DFT results

crystal  case  method  remark  Marcus capture barrier (electron capture at charge 0) [eV]  classical capture barrier from the configuration-coordinate curves (hole capture at charge -1) [eV]  Marcus capture barrier (hole capture at charge -1) [eV]
GaN  Ca substitutional on Ga (Ca_Ga), N↑ − N↓ equivalent to 1 μB at q = 0 and 0 μB at q = -1  DD-r2SCAN  from an extrapolated curve; such barriers missed their lab check, and real ones can be far lower  2.13  0.02  0.01